{"formula": "CH3* on Mo(321) with C5H5 preadsorbed at 2.4 nm⁻²", "case": "1.67 nm² cell", "xc": "rev-vdW-DF2", "remark": "the layer has a lower arrangement that the search missed", "shortest bond from adsorbate C to surface Mo [Å]": 2.29, "longest C-H bond length within the adsorbate [Å]": 1.12}
{"formula": "CO adsorbed on Si-terminated Mo3Si(110) precovered with 3.0 CO per nm²", "case": "1.35 nm² cell", "xc": "rev-vdW-DF2", "shortest bond from adsorbate C to surface Mo [Å]": 2.03, "C-O bond length within the adsorbate [Å]": 1.16}